{"formula": "Y2CdZrO6", "sg": "P21/c", "case": "+1.5% uniaxial strain along [100]", "xc": "LDA", "calculated band gap [eV]": 1.9}
{"formula": "Sr2TiNbO6", "sg": "I4/m", "case": "-1.5% biaxial strain in the (001) plane", "xc": "AM05", "density of states within about 0.2 eV of the Fermi level [states/eV per atom]": 0.206, "energy relative to the unstrained cell [meV/atom]": 5.941, "mean in-plane stress, positive in tension [GPa]": -5.131}
{"formula": "Hf3ZrSe8", "sg": "Cmmm", "xc": "SevenNet-l3i5 (machine-learned potential)", "remark": "without LO-TO splitting", "highest zone-center phonon frequency [cm-1]": 218}
{"formula": "lanthanum lutetium oxide", "sg": "P3m1", "xc": "PBEsol", "bulk modulus [GPa]": 137}
{"formula": "Sn2Ag", "sg": "P6/mmm", "xc": "PBE", "lattice constant a [Å]": 5.300, "lattice constant c [Å]": 3.067, "density [g/cm³]": 7.683, "mean distance to the nearest neighbour [Å]": 3.063, "shortest distance from Sn to its first shell of neighbours [Å]": 3.060, "longest distance from Sn to its first shell of neighbours [Å]": 3.423}
{"formula": "Co2PAsSe6", "sg": "Cm", "xc": "TPSS", "remark": "doubtful: so small a gap may close between the k-points", "calculated band gap [eV]": 0.0}
{"formula": "Bi2SnP2I2", "sg": "R3m", "case": "pressure: 6 GPa", "xc": "r2SCAN", "density of states within about 0.2 eV of the Fermi level [states/eV per atom]": 0.435}
{"formula": "Zr2LaNaO6", "sg": "P4/mmm", "xc": "PBEsol", "remark": "doubtful", "mean electron effective mass [m_e]": 0.58}
{"formula": "Cu4AgNi", "sg": "Pm", "xc": "SevenNet-l3i5 (machine-learned potential)", "volume [Å³/atom]": 13}
{"formula": "PdZrSi2", "sg": "P4/mmm", "xc": "PET-OMat-S (machine-learned potential)", "remark": "without LO-TO splitting", "highest zone-center phonon frequency [cm-1]": 331}
{"formula": "cadmoselite (cadmium selenide)", "xc": "LAK", "calculated smallest direct gap [eV]": 1.262, "expt.": "band gap = 1.8 eV (hexagonal)"}
{"formula": "Al2GaInO6", "sg": "R3", "case": "pressure: 2.5 GPa", "xc": "rSCAN", "calculated smallest direct gap [eV]": 4.164}
{"formula": "InAlGa2Y2N6", "sg": "P1", "case": "P1 ordering, 43% unlike pairs", "xc": "PBE", "density [g/cm³]": 5.342, "mean distance to the nearest neighbour [Å]": 2.015, "lattice constant a [Å]": 6.042, "lattice constant b [Å]": 8.051, "lattice constant c [Å]": 8.069}
{"formula": "TiReFeRh", "sg": "P4mm", "xc": "PBEsol", "density of states within about 0.2 eV of the Fermi level [states/eV per atom]": 0.820, "mean Fermi velocity [10⁵ m/s]": 2.577, "spin polarisation near the Fermi level [%]": -27.82, "largest spin moment on one atom [μB]": 1.551}
{"formula": "beta-quartz silicon dioxide", "case": "ε_[1-100] = +1.5%, uniaxial", "xc": "non-SCC DFTB (tight binding)", "energy relative to the unstrained cell [meV/atom]": 1.135, "uniaxial stress, positive in tension [GPa]": 1.901}
{"formula": "TaTiSi2", "sg": "P-6m2", "case": "sheared by +2.25% between the [11-20] and [0001] axes", "xc": "PBEsol", "density of states within about 0.2 eV of the Fermi level [states/eV per atom]": 0.420, "mean Fermi velocity [10⁵ m/s]": 6.538, "energy relative to the unstrained cell [meV/atom]": 2.987, "shear stress [GPa]": 2.794}
{"formula": "SrLaGaO4", "sg": "I4mm", "case": "on the lattice of SrLaAlO4", "xc": "PBEsol", "lowest optical phonon at the zone centre (negative if imaginary) [cm⁻¹]": 115.2}
{"formula": "NiTi7Si8", "sg": "Pm", "xc": "SevenNet-l3i5 (machine-learned potential)", "formation energy [eV/atom]": -0.7}
{"formula": "SnSi5C6", "sg": "P31m", "xc": "GFN1-xTB (tight binding)", "remark": "without LO-TO splitting", "highest zone-center phonon frequency [cm-1]": 806}
{"formula": "Na2LiNi3O6", "sg": "P-1", "case": "-4.5% biaxial strain in the (010) plane, other dimensions held", "xc": "PBEsol", "mean distance to the nearest neighbour [Å]": 1.912, "shortest distance from Na to its first shell of neighbours [Å]": 2.114, "longest distance from Na to its first shell of neighbours [Å]": 2.260}
{"formula": "Ba3ZrSn2O9", "sg": "P4/mmm", "case": "+1% uniaxial strain along [001], other dimensions held", "xc": "PET-OMat-S+D3(BJ) (machine-learned potential)", "energy relative to the unstrained cell [meV/atom]": 1.212, "uniaxial stress, positive in tension [GPa]": 2.621}
{"formula": "SnSb2Te4", "sg": "I-4m2", "case": "-3% [001] uniaxial strain, lateral dimensions fixed", "xc": "PBEsol", "mean distance to the nearest neighbour [Å]": 2.994, "shortest distance from Te to its first shell of neighbours [Å]": 2.945, "longest distance from Te to its first shell of neighbours [Å]": 3.059}
{"formula": "NbTaN2", "sg": "P-6m2", "case": "pressure: 12 GPa", "xc": "PBEsol", "volume [Å³/atom]": 10}
{"formula": "Ni4SrBa3F16", "sg": "Cm", "xc": "PBE+U", "lattice constant a [Å]": 18.72, "lattice constant b [Å]": 4.144, "lattice constant c [Å]": 11.66, "β of the conventional cell [°]": 127.9}